{"formula": "P substituting for Si at the coincidence interface of tetragonal MoSi2(110) with O-terminated α-quartz SiO2(0001)", "case": "most stable site, one solute atom per 1.59 nm², matched at 9:7 surface cells, rotated by 19°, SiO2 strained by 4.4% and 4%", "xc": "DFT-r2SCAN", "remark": "an idealized interface, with no sites tried inside the SiO2; the partner has distorted", "shortest P-Mo distance from the solute [Å]": 2.45, "shortest P-Si distance from the solute [Å]": 2.64, "shortest P-O distance from the solute [Å]": 3.22, "QTAIM charge of the P solute [e]": -0.79, "Voronoi volume of the P solute [Å3]": 18.3}